Calculated properties

crystal, space group, system, method, result
monoclinic ordered Mg0.125Cd0.875Te, #8, -, HSE06, theoretical widest gap near the Fermi level 1.639 eV; theoretical gap between filled and empty levels 1.639 eV
tetragonal ZnCuS2, #115, -, PBEsol+D3(BJ), volume 17.6 Å³ per atom
BaCuSe2, P4/nmm, -, rev-vdW-DF2, density of states within about 0.2 eV of the Fermi level 0.361 states/eV per atom
orthorhombic BaY2O4 (barium yttrium oxide), #63, "Ac replacing Ba (Ac_Ba), 1 out of 4", r2SCAN+SOC, substitution energy 0.05 eV
SrCa2Te3, Immm, "(001) surface, 20.4 Å film", PBEsol, surface energy 0.71 J/m²
monoclinic Ti2NiP, #11, -, r2SCAN+rVV10, density of states within about 0.2 eV of the Fermi level 0.675 states/eV per atom
tetragonal LaCrCl2F4, #139, -, PBEsol+DMFT, largest lasting moment of a d shell in the paramagnet 2.960 μB; largest instantaneous moment of a d shell 3.064 μB
tetragonal Ti3FeRh2(1 1 0) surface, #123, film 8.2 angstroms in thickness, r²SCAN, theoretical band gap 0.00 eV